Simulation summary

According to r²SCAN+U+rVV10, MoOF in P3m1 has a calculated smallest valence-to-conduction band separation at the same k-point of 3.41 eV.

At the DFT-HSE06 level, MnK₂PO₃F₄ in #14 shows a calculated smallest valence-to-conduction band separation at the same k-point of 3.74 eV.

At the DFT-HSE06 level, TiGeVO6 in P42nm shows a calculated smallest valence-to-conduction band separation at the same k-point of 3.18 eV.

At the DFT-HSE06 level, Cu₃Ba₂O₂Se₂ in #139 shows a calculated smallest valence-to-conduction band separation at the same k-point of 0.72 eV.

According to DFT-r2SCAN, IrZnSr₂O₆ in #2 has a calculated smallest valence-to-conduction band separation at the same k-point of 0.84 eV and a bandgap calculated with spin–orbit coupling (SOC) of 0.56 eV.

At the DFT-HSE06 level, C10H18N2O7 in Pc shows a calculated smallest valence-to-conduction band separation at the same k-point of 6.72 eV and a bandgap calculated with spin–orbit coupling (SOC) of 6.69 eV.

At the DFT-HSE06 level, Nb₄CaO₁₁ in #182 shows a calculated smallest valence-to-conduction band separation at the same k-point of 4.32 eV and a bandgap calculated with spin–orbit coupling (SOC) of 4.18 eV.

At the r²SCAN+U+rVV10 level, C₁₂H₁₈Co₃N₄O₁₈ in #2 shows a calculated smallest valence-to-conduction band separation at the same k-point of 2.29 eV.